DFT results

Compound	Symmetry	System	Theory	Result
LaTiNi2Ge2	P-3m1	+3% biaxial strain in the (0001) plane, other dimensions held	GGA-PBEsol	density of states within about 0.2 eV of the Fermi level 0.721 states/eV per atom; energy relative to the unstrained cell 28.25 meV/atom; mean in-plane stress, positive in tension 8.730 GPa
VCr2AlB4	Pmmm	-	GGA-PBEsol	volume 8.6 Å³ per atom
rhombohedral DyInSe₂	R-3m, #166	-	MS0	energy of formation -1.33 eV per atom
trigonal Pb₃Se₅Sn₃Te	P3m1, #156	-	M06-SX	computed band gap 0.23 eV